Computed values

PBEsol ΔSCF on r2SCAN+rVV10 geometries predicts that a surface Ga atom (bonded to 5 O, and to O of the adsorbate; 1.8 Å below the adsorbate-free surface's top heavy atom) beside intact adsorbed MeOH on hydroxylated β-Ga2O3(010), with 5.8 terminal OH and 5.8 bridging OH per nm² (coverage 0.73 per nm²) (remark: its lab check passed, but had no case like this; its calibration, in a metal, may not carry over) has a core-level Ga 2p3/2 binding energy (from the vacuum level of the adsorbate-free surface, calibrated to one measured line) of 1122.32 eV. r2SCAN ΔSCF on r2SCAN+rVV10 geometries predicts that a surface Ga atom (bonded to 3 N, and to N of the adsorbate; level with the adsorbate-free surface's top heavy atom) beside intact adsorbed NH3 on pristine GaN (10-10) facet (θ = 1.01 nm⁻²) (remark: its lab check passed, but had no case like this; its calibration, in a metal, may not carry over) has a core-level Ga 2p3/2 binding energy (from the vacuum level of the adsorbate-free surface, calibrated to one measured line) of 1121.92 eV.